Simulation summary

## 4L-WSe₂ in the AbA/CaC/BcB/CbC configuration, site letters run upward through the stack, cations lowercase and anions uppercase
HSE06 on r²SCAN+rVV10 geometries results
remark: not checked against measurements
CBM weight on layer 1 from the bottom: 6 %
CBM weight on layer 2 from the bottom: 23 %
CBM weight on layer 3 from the bottom: 45 %
CBM weight on layer 4 from the bottom: 26 %

## decomposition of surface-bound CHCHCCH₂O to surface-bound CCHCCH₂O and hydrogen adatom on Ru(101̄1)
RPBE//rev-vdW-DF2 results
remark: not checked against measurements
reaction energy with each species adsorbed separately: -0.06 eV

## SiH₄ on θ-TaN(0001), clean Ta-terminated slab, coverage 1.12 per nm², reacted: split into SiH3 (on Ta) and H (on Ta), 1 Si-H bond opened
rev-vdW-DF2 results
remark: the same calculation in r2SCAN+rVV10 missed its lab check; the surface is metastable, as it has a lower form; other products may be lower
reactive adsorption energy from the gas (negative if exothermic): -3.85 eV

## α-cristobalite SiO₂(101) with a surface F concentration of 4.9 × 10¹⁴ atoms/cm², etch step (*O)3SiF + H(g) → (*O)2SiHF + *O• (H• breaking the Si-O back bond, from the Si side), 1.63 nm² supercell
r²SCAN+rVV10 results
theoretical gap between the highest occupied and lowest unoccupied levels of the thin slab before reaction, including surface states: 7.07 eV
theoretical bandgap of the thin slab with surface states in the adsorbed-product configuration: 1.90 eV

## iridium (Fm3̄m), hop of a single Pd impurity into an adjacent Ir vacancy, hop length 2.72 Å, hop vector (0, 0.5, 0.5) in units of the lattice vectors a, b, c
DFT (PBEsol) results
remark: not checked against measurements
migration barrier: 1.71 eV

## gaseous CoO(OH), name: hydroxooxocobalt
ωB97M-V//ωB97X-D3(BJ) results
Co 3d component of the MO hosting the attached electron after geometry relaxation of the anion: 52 %
Co 4s component of the MO hosting the attached electron after geometry relaxation of the anion: 39 %
O 2p component of the MO hosting the attached electron after geometry relaxation of the anion: 8 %
√⟨r²⟩ of the excess-electron orbital at the anion's equilibrium structure: 1.3 Å

## 5-layer stack of WS2 in AbA CaC AcA CaC AcA stacking, site letters run upward through the stack, cations lowercase and anions uppercase
r²SCAN+rVV10 results
remark: not checked against measurements
mean on-site electrostatic potential of layer 5 with respect to that of layer 4 (layers labeled from the bottom): -7.0 mV
electron transfer into layer 5 from the underlying layer 4: 0.07 ×10¹² cm⁻²

## the reaction COH* → CO* + H* on Al/Co-terminated CoAl(110)
optB88-vdW//rev-vdW-DF2 results
remark: not checked against measurements
reaction energy with each species adsorbed separately: -1.32 eV

## the reaction SiHF3* → SiF3* + H* on Mo(321)
optB88-vdW//rev-vdW-DF2 results
remark: not checked against measurements
reaction energy with each species adsorbed separately: -1.69 eV

## gaseous Si(OSiH3)3
ωB97X-D3(BJ) results
dipole moment: 0.33 D

## c-indium sesquioxide, Al atom occupying an In lattice site, global-minimum configuration found for each charge state
hybrid DFT (HSE06) results
remark: the supercell may bias an open shell's anisotropy; not checked against measurements
ΔE_f (q = +1, E_F = E_VBM) at a hydrostatic volume change ΔV/V_0 = -1.5%: -164 meV
ΔE_f (q = +1, E_F = E_VBM) at a hydrostatic volume change ΔV/V_0 = +1.5%: 156 meV
E_f(ε) − E_f(0) for charge state q = +1 with E_F at the VBM, biaxial strain ε = -2% in the (001) plane, most favorable orientation: -251 meV
E_f(ε) − E_f(0) for charge state q = +1 with E_F at the VBM, biaxial strain ε = +2% in the (001) plane, most favorable orientation: 215 meV
ΔE_form (-1% strain, uniaxial stress ∥ [110], q = +1, E_F at VBM, most stable orientation): -70 meV
ΔE_form (+1% strain, uniaxial stress ∥ [110], q = +1, E_F at VBM, most stable orientation): 22 meV

## ruthenium monoaluminide (Pm3̄m), C diffusing interstitially
RPBE + harmonic transition-state theory on rescaled r²SCAN geometries and vibrations results
remark: not checked against measurements
common logarithm of the diffusion constant in m² s⁻¹ at 100 °C: -27.1
common logarithm of the diffusion constant in m² s⁻¹ at 400 °C: -17.8
common logarithm of the diffusion constant in m² s⁻¹ at 800 °C: -13.4
activation energy for diffusion from the Arrhenius slope at 400 °C: 1.56 eV
log10 of the diffusion pre-exponential factor D_0 (m²/s) at 400 °C: -6.2